| compound | space group | theory | computed energy gap [eV] |
|---|---|---|---|
| tetragonal Sn$_{2}$BiNbO$_{6}$ | P4/mmm | SCAN | 0.00 |